DFT results

low-density non-crystalline InGaZnO4 (mass density 5.53 g/cm³), H atom (neighbours Ga at 1.54 Å (which has 3 O); nearest O at 2.76 and 2.80 Å) at an O vacancy holding one H (charge 0; as H on metal; the missing O was bonded to 3 In and 1 Ga; nearest metals Ga at 1.9 Å, In at 2.6 Å, In at 2.6 Å, In at 3.2 Å and Ga at 3.2 Å) / r2SCAN meta-GGA (remark: a learned potential made the glass; this form is never the stable one in HSE06) / net s spin on the atom (in its PAW sphere) 0.006 electrons